Computed values

crystal  case  theory  remark  result
clean Pt(111)  ordered monolayer of the phosphonic acid C6H2F5O3P (R-PO(OH)2 → RPO3H* + ½ H2, R = pentafluorophenyl), coverage 3 molecules nm⁻², 1 per surface cell  optB88-vdW on rev-vdW-DF2 geometries  this kind of calculation missed its lab check; such changes were mostly too negative; noisy by about 0.05 eV  change in work function on coating -0.33 eV
clean α-Al2O3(0001) surface  ordered monolayer of the carboxylic acid C7H5F9O2 (R-COOH → RCOO* + H*, R = 1H,1H,2H,2H-perfluorohexyl, H* on a surface anion), coverage 3.41 molecules nm⁻², 2 per surface cell  rev-vdW-DF2  this kind of calculation missed its lab check; such changes were mostly too negative  change in work function on coating (the step in the vacuum level, with no band bending) 0.90 eV